Calculated properties

Q: What does DFT (r2SCAN) give for Ta impurity in tungsten (Pm-3n) (remark: this method missed its lab check on differences between solutes)?
A: The Q_vac (equilibrium, from the most stable site) is 6.91 eV.